First-principles data

r2SCAN+rVV10 run on NaLiHgBr4 (space group Imma) finished: electron band mass = 0.29 m0